{"compound": "AlAu2InLi4", "space_group": "P-4m2, no. 115", "method": "r2SCAN", "states at Fermi level with spin-orbit coupling [per eV per atom]": 0.29}
{"compound": "BiGaPt6", "space_group": "P4/mmm, no. 123", "method": "r2SCAN", "states at Fermi level with spin-orbit coupling [per eV per atom]": 0.52}
{"compound": "CeCuPb", "space_group": "P63/mmc", "method": "r2SCAN", "states at Fermi level with spin-orbit coupling [per eV per atom]": 0.15}
{"compound": "InIrRhZr", "space_group": "F-43m, no. 216", "method": "r2SCAN", "states at Fermi level with spin-orbit coupling [per eV per atom]": 0.69}
{"compound": "As5Cu4U2", "space_group": "I4/mmm, no. 139", "method": "r2SCAN", "states at Fermi level with spin-orbit coupling [per eV per atom]": 0.55}
{"compound": "VSb2", "space_group": "I4/mcm", "method": "r2SCAN", "states at Fermi level with spin-orbit coupling [per eV per atom]": 0.45}
{"compound": "WFe4Pd", "space_group": "F-43m", "method": "r2SCAN", "states at Fermi level with spin-orbit coupling [per eV per atom]": 0.71}
{"compound": "Pt2CuZn5", "space_group": "I4/mmm", "method": "r2SCAN", "states at Fermi level with spin-orbit coupling [per eV per atom]": 0.32, "cohesive energy with spin-orbit coupling [eV/atom]": 2.99}
{"compound": "BaRh2Sn", "space_group": "R-3m, no. 166", "method": "r2SCAN", "states at Fermi level with spin-orbit coupling [per eV per atom]": 0.71}
{"compound": "Au4LaPd2", "space_group": "I4/mmm, no. 139", "method": "r2SCAN", "states at Fermi level with spin-orbit coupling [per eV per atom]": 0.39}
{"compound": "AlAu3", "space_group": "Pmmn, no. 59", "method": "r2SCAN", "states at Fermi level with spin-orbit coupling [per eV per atom]": 0.28}
{"compound": "CaLa2Ir", "space_group": "R3m", "method": "r2SCAN", "states at Fermi level with spin-orbit coupling [per eV per atom]": 0.95, "cohesive energy with spin-orbit coupling [eV/atom]": 4.51}